Crystal; Symmetry; System; Theory; Theoretical minimum direct energy gap [eV]; measured
cooperite (PtS); -; -1% equibiaxial strain in (001); HSE06@PBE; 1.629; PtS (tetragonal, B17, P42/mmc): band gap = 0.64 eV (polycrystal, thermal gap, p-type)
HfO4Sn; I-4, No. 82; -; PBE0@PBE; 6.222; -
ordered Na0.5Li0.5IrO2; P2/m, No. 10; (010) plane strained biaxially by +2.4%, remaining dimensions unchanged; PBE; 1.278; -
ordered Hf0.75Zr0.25O2; Amm2, No. 38; uniaxial strain ε = +1% along [001]; HSE06@PBE; 6.520; -